Computed values

According to r2SCAN + spin-orbit coupling, conduction-band electrons in hexagonal WSe2 in #187 (remark: The undoped crystal's own electrons and holes change the coefficient by 10 μV/K or more up to 10¹⁸ per cm³ at 900 K, and the second set's often at heavier doping and lower temperature too. Those values hang on the gap, and on giving electrons and holes the same relaxation time. r2SCAN usually makes a gap too narrow. HSE06 gives these bands a gap of 1.42 eV) has a thermopower at 600 K for a doping level of 1e+18 cm⁻³ of -650 μV/K, a thermopower at 600 K for a doping level of 1e+19 cm⁻³ of -453 μV/K, a thermopower at 600 K for a doping level of 1e+20 cm⁻³ of -267 μV/K and a thermopower at 600 K for a doping level of 1e+21 cm⁻³ of -125 μV/K.
According to r²SCAN, monoclinic NdS2 in #14 (T = 600 K) has a lattice thermal conductivity of 1.6 W m-1 K-1, an isotopically pure lattice thermal conductivity of 1.6 W m-1 K-1, a lattice thermal conductivity at a crystallite size of 100 nm of 1.3 W m-1 K-1, a thermal diffusivity due to phonons of 0.87 mm²/s, a CV per unit volume of 1.83 MJ/(m³ K) and a heat-capacity-weighted phonon–phonon linewidth in per cent of frequency of 4.1.
At the r2SCAN+rVV10 level, Sr2TeSe in R-3m shows a formation enthalpy of -2.20 eV/atom.
According to r2SCAN+U, triclinic LiMnO5P in #2 has a one-dimensional r.m.s. amplitude of vibration of lithium atoms at 298 K of 0.174 Å, a one-dimensional r.m.s. amplitude of vibration of manganese atoms at 298 K of 0.058 Å, a one-dimensional r.m.s. amplitude of vibration of phosphorus atoms at 298 K of 0.060 Å and a one-dimensional r.m.s. amplitude of vibration of oxygen atoms at 298 K of 0.082 Å.